| crystal | space group | theory | result |
|---|---|---|---|
| Rb₂Mn₃SnF₁₂ | R3̄m | r²SCAN | magnetic moment 0.28 μB/atom |
| Cu | Cmcm | GGA-PBE | density of states within about 0.2 eV of the Fermi level 0.300 states/eV per atom; mean Fermi velocity 10.11 10⁵ m/s |